| compound | space group | system | functional | remark | result |
|---|---|---|---|---|---|
| C29H23OP | Cc | at 0.5 GPa | HSE06+D3(BJ) | doubtful: the cell isn't fully relaxed | theoretical smallest direct gap 4.515 eV |
| Nb6NiAu | Pm-3 | - | SG4 | - | density of states within about 0.2 eV of the Fermi level 1.307 states/eV per atom; shear modulus (Hill average) 82.97 GPa; Young's modulus (Hill average) 218.6 GPa; elastic constant C11 375.8 GPa; elastic constant C12 110.7 GPa; elastic constant C44 60.07 GPa |
| Al4In2As5P | P3m1, No. 156 | - | DFT-PBEsol | - | elastic Debye temperature 324.5 K; hole mass (harmonic mean over directions) 0.193 m_e |
| ScI3 | Cmcm | - | rVV10 | - | energy relative to the P63/m structure -27.93 meV/atom |
| W2ZrS4Se2 | P-3m1, No. 164 | - | r2SCAN+rVV10 | - | density of states within about 0.2 eV of the Fermi level 0.276 states/eV per atom |
| NiTa7 | Im-3m, No. 229 | - | PET-OMat-S (machine-learned potential) | - | volume 17.3 Å³/atom |
| CuYF6 | R-3, No. 148 | - | LDA+U+SOC | - | largest spin moment on one atom 1.177 μB; largest orbital moment on one atom, in size 0.129 μB |
| Cu4La2GeSb3 | P-4m2, No. 115 | - | SevenNet-0 (machine-learned potential) | without LO-TO splitting | highest zone-center phonon 197 cm-1 |
| MoV2CrN4 | P3m1, No. 156 | ordered, space group P3m1, 9% unlike pairs | DFT-PBEsol | - | volume 8.6 Å³/atom |
| RuNb2 | I4/mmm, No. 139 | - | DFT-r2SCAN | - | volume 16.5 Å³/atom |
| Ca3GeO5 | P-43m, No. 215 | biaxially strained by -0.5% in the (001) plane | SevenNet-l3i5+D3(BJ) (machine-learned potential) | - | volume 14.3 Å³/atom |
| OsK3S4 | I4/mmm, No. 139 | - | DFT-PBEsol | - | formation energy -0.52 eV/atom |